r2SCAN ΔSCF on r2SCAN+rVV10 geometries run on α-cristobalite SiO2(101) with 4.9 single silanols per nm², Si atom (in C4H12N2Si; bonded to H and 2 N, and to O of the surface) of the adsorbed product of the step O-SiH(NMe2)2* + H → O-SiH(NMe2)(NMeCH2)* + H2 (earlier: SiH(NMe2)3 binds at O-H and loses NMe2 as HNMe2), coverage 0.61 per nm² (remark: its lab check passed, but had no case like this; the product may have lower forms) finished: Si 2p3/2 core-level binding energy (CLBE, from the surface's pre-adsorption vacuum level, aligned to one measured peak) = 107.17 eV, ΔEB(Si 2p3/2) relative to the substrate line = -1.48 eV, initial-state contribution to the Si 2p3/2 core-level shift relative to the substrate peak = -1.19 eV, final-state (screening) contribution to the Si 2p3/2 binding energy shift from the substrate line = -0.29 eV
r2SCAN meta-GGA run on amorphous InGaZnO4 of low density (4.75 g/cm³), Zn atom (neighbours O at 1.96, 1.97, 1.99 and 2.02 Å; nearest metal In at 2.96 Å; 2.57 Å from the defect) at interstitial H (charge +1; as a hydroxyl; nearest metals Zn at 2.6 Å, Zn at 2.6 Å and In at 3.1 Å) (remark: not checked against measurements; a learned potential made the glass; without the cell's charged background, about 0.2 eV higher per unit of positive charge; with the core hole its sign may differ) finished: Zn 1s BE shift (initial state only) vs. mean Zn BE of the defect-free film = -0.24 eV, Zn 1s BE shift (initial state only, same atom, defective minus pristine) = 0.39 eV
HSE06-D3(BJ)//r2SCAN+rVV10 run on amorphous Al2O3 with 7.2 OH per nm², reaction O-H* + MoCl5 → O-MoCl4* + HCl, 1.11 nm² cell (remark: not checked against measurements; one patch of a glass that a learned potential made; other bonds change too; the slab has a lower form) finished: ΔE_rxn (separated reactants → adsorbed products) = -2.40 eV, ΔE_rxn (separated reactants → separated products) = -1.88 eV, energy required to desorb the gaseous product = 0.52 eV
HSE06-D3//r2SCAN+rVV10 run on adsorbed atomic N on (2×1) Si(100) in which every dimer has one OH at one end and one H at the other, the OH ends all on the same side of the row, surface coverage 0.85 /nm² (remark: not checked against measurements; the gap nearly closes, so it's sensitive to the cell and method; a bond of the surface opens) finished: binding energy to the surface (negative if bound) = -4.77 eV, energy of adsorption from half an isolated N2 molecule = 0.14 eV
rev-vdW-DF2 run on BuNH2 adsorbed on Ru(0001), with a quarter layer of O in hcp hollows (2×2), coverage 0.99 per nm², intact (remark: not checked against measurements) finished: binding energy to the surface (negative if bound) = -1.77 eV
r2SCAN meta-GGA run on beta-silicon nitride (space group P6_3/m), nitrogen interstitial (N_i), charge state -1, C1 symmetry (remark: the structure may be metastable in r2SCAN; the defect has a further local mode, which wasn't calculated) finished: N–N bond length at the defect = 1.541 Å, total spin moment m_spin = 0 μB
ωB97M-V//r2SCAN+rVV10 run on hydroxylated monoclinic HfO2 (-111) surface with 2.3 terminal OH/nm² and 2.3 bridging OH/nm², etch step HCl(g) → Cl (on 1 Hf) + H (on 1 O) (HCl splitting its H-Cl bond, starting over Hf and O), cell area 1.31 nm² (remark: not checked against measurements) finished: E_ads before reaction (negative = bound) = -0.59 eV, ΔE from the separated reactants to the product = -1.65 eV
optB88-vdW//rev-vdW-DF2 run on the reaction Ta(NH)Cl4* → Ta(HCl)NCl3* on N-terminated ε-TaN(10-11) (remark: this method puts whole depositions too far uphill; a bond is so stretched that an adsorbate may be little more than its pieces) finished: reaction energy relative to isolated adsorbed species, without coadsorbate interactions = 1.20 eV
ωB97M-V//ωB97X-D3(BJ) run on gaseous NHiPr, name: isopropylaminyl radical finished: N 2p character of the added electron's orbital in the geometry-optimised anion = 84 %, H 1s character of the added electron's orbital in the geometry-optimised anion = 8 %, root-mean-square (RMS) radius of the orbital occupied by the extra electron in the geometry-optimized anion = 1.6 Å
transition-state theory with Eckart tunneling on ωB97M-V//ωB97X-D3(BJ) run on vapor-phase oxidative addition (OA) step Co(CO)3 + HI → CoHI(CO)3 (remark: this method missed its lab check on rates; overstated, as the saddle lies below the reactants; may be far slower at low pressure) finished: log10 of the ratio of reaction rate to collision rate at 100 °C in the high-pressure limit = -0.5, log10 of the ratio of reaction rate to collision rate at 200 °C in the high-pressure limit = -1.0, log10 of the ratio of reaction rate to collision rate at 300 °C in the high-pressure limit = -1.4, log10 of the ratio of reaction rate to collision rate at 400 °C in the high-pressure limit = -1.6
optB88-vdW//rev-vdW-DF2 run on CH3CO* → CH3C* + O* over Rh(111) with a CH3C precoverage of 6.0 per nm², A = 1.01 nm² (remark: the same calculation in rev-vdW-DF2 missed its lab check on clean surfaces' barriers) finished: energy barrier for the surface reaction from the adsorbed initial state = 1.77 eV, reverse activation barrier from the separately adsorbed products = 1.66 eV, change in transition-state energy from the clean surface, with both energies relative to the gas = 0.62 eV
PBEsol ΔSCF on r2SCAN+rVV10 geometries run on bare Mo(110) surface, O atom (bonded to C, and to 2 Mo of the surface) of intact adsorbed HCOOH, at a coverage of 0.89/nm² finished: O 1s BE (vs. EF, one-point calibration to experiment) = 531.54 eV
ωB97X-D3(BJ) run on gaseous WF5(OH)⁻, doublet, anion of: pentafluoro(hydroxo)tungsten finished: net atomic charge of tungsten in the Hirshfeld scheme = 0.66 e, lowest F Hirshfeld atomic charge = -0.31 e, maximum Hirshfeld atomic charge q_max(F) = -0.25 e, hydroxo ligand Hirshfeld charge q(OH) = -0.24 e, Hirshfeld spin on W = 0.79, minimum F atomic spin population (Hirshfeld) = 0.00
r2SCAN+rVV10 run on bare TiN(100), surface Ti atom (bonded to 5 N, and to S of the adsorbate; 0.1 Å below the adsorbate-free surface's top heavy atom) beside intact adsorbed H2S, coverage 0.86 per nm² finished: shortest Ti–N bond length = 2.06 Å, longest Ti–N bond = 2.13 Å, Ti(surface)-S(adsorbate) bond distance = 2.70 Å
PBE0-D3(BJ) run on gas-phase reaction Sn(tBu)(NMe2)3 + H2O → Sn(NMe2)3(OH) + isobutane finished: modulus of the imaginary harmonic frequency of the transition structure = 1440 cm⁻¹, RTS(O-H) for bond breaking = 1.221 Å, RTS(Sn-C) for bond breaking = 2.604 Å, interatomic distance between carbon and hydrogen in the transition state, for the bond that forms = 1.420 Å, interatomic distance between tin and oxygen in the transition state, for the bond that forms = 2.215 Å
DD-r2SCAN + one-dimensional multiphonon theory with HSE06 coupling run on wurtzite gallium nitride, germanium dopant on a nitrogen site (Ge_N), N↑ − N↓ equivalent to 2 μB at q = +3 and 3 μB at q = +2 (remark: one charge is never the lowest (negative U); the same atoms are lower as another defect; the spin is unsure; the carrier changes its orbital on the way; one vibration describes it poorly; from an extrapolated curve; other routes probably dominate; depends on where the coupling is taken; such values missed their lab check badly, and real capture can be far faster) finished: σn (direct multiphonon, 300 K, q = +3) = 3.6e-16 cm²